With RPBE//rev-vdW-DF2, we obtain for the reaction Mo((CH3)3CN)2(N(CH3)2)2(g) + 16/3 O3(g) → Mo(s) + 12 CO(g) + 15 H2(g) + 4 NO(g) (remark: this method missed its lab check, putting depositions too far uphill) an electronic energy change of the reaction, ΔE of -9.65 eV, a reaction free energy at 200 °C with each gas at 1 bar of -29.66 eV, a reaction free energy at 300 °C with each gas at 1 bar of -33.09 eV and a reaction free energy at 400 °C with each gas at 1 bar of -36.52 eV.
With rev-vdW-DF2, we obtain for the reaction Rh(acac)(cod)(g) + 25/2 H2(g) → Rh(s) + 2 CO(g) + 11 CH4(g) (acac: acetylacetonate, cod: 1,5-cyclooctadiene) (remark: this method missed its lab check, putting depositions too far uphill) an electronic energy change of the reaction, ΔE of -8.04 eV, a reaction free energy at 200 °C with each gas at 1 bar of -7.51 eV, a reaction free energy at 300 °C with each gas at 1 bar of -7.71 eV and a reaction free energy at 400 °C with each gas at 1 bar of -7.86 eV.
Calculations on the reaction Ru(dmbd)(CO)3(g) + 3 O2(g) → Ru(s) + 9 CO(g) + 5 H2(g) (dmbd: 2,3-dimethylbutadiene) with r2SCAN+rVV10//rev-vdW-DF2 (remark: this method missed its lab check, putting depositions too far uphill) yield an electronic energy change of the reaction, ΔE of 0.08 eV, a reaction free energy at 200 °C with each gas at 1 bar of -8.02 eV, a reaction free energy at 300 °C with each gas at 1 bar of -9.43 eV and a reaction free energy at 400 °C with each gas at 1 bar of -10.83 eV.
Calculations on the reaction Ir(acac)(CO)2(g) → Ir(s) + 2 CH2CO(g) + 1/2 C2H2(g) + 2 CO(g) + H2(g) (acac: acetylacetonate) with rev-vdW-DF2 (remark: this method missed its lab check, putting depositions too far uphill) yield an electronic energy change of the reaction, ΔE of 5.74 eV, a reaction free energy at 200 °C with each gas at 1 bar of 1.89 eV, a reaction free energy at 300 °C with each gas at 1 bar of 1.21 eV and a reaction free energy at 400 °C with each gas at 1 bar of 0.52 eV.